Simulation summary

* polar orthorhombic (Pca21) Hf0.5Zr0.5O2 with Ti on 6.25% of the cation sites, (111) film at -1% biaxial strain, one quasi-random Hf15Zr15Ti2O64 cell, single domain, axis 1 the long one and 3 along the polarization as counted from fluorite: r2SCAN+rVV10 (remark: not checked against measurements) elastic stiffness constant C44 92 GPa, elastic stiffness constant C55 96 GPa, elastic stiffness constant C66 137 GPa
* polar orthorhombic (Pca21) ZrO2 with Ca on 3.12% of the cation sites and compensating vacancies on 1.56% of the O sites, (001)-oriented film, ε = +3% (biaxial), one Zr31CaO63 special quasirandom structure, monodomain, x1 along the long cell axis, x3 along P referenced to fluorite: LDA (remark: not checked against measurements) elastic stiffness constant C44 75 GPa, elastic stiffness constant C55 60 GPa, elastic stiffness constant C66 88 GPa
* titanium-doped Hf0.5Zr0.5O2 in the polar Pca2_1 phase, Ti on 12.5% of cation sites, zero stress, single Hf14Zr14Ti4O64 SQS, single domain, axis 1 ∥ long axis, axis 3 ∥ P (fluorite reference): r2SCAN+rVV10 (remark: not checked against measurements) elastic stiffness constant C44 86 GPa, elastic stiffness constant C55 79 GPa, elastic stiffness constant C66 124 GPa
* polar Pca2₁ HfO2 with cation-site Ta and anion-site N fractions of 12.5% and 6.25% respectively, zero stress, single Hf28Ta4O60N4 SQS, single domain, axis 1 ∥ long axis, axis 3 ∥ P (fluorite reference): HSE06 (remark: not checked against measurements) elastic stiffness constant C44 99 GPa, elastic stiffness constant C55 92 GPa, elastic stiffness constant C66 135 GPa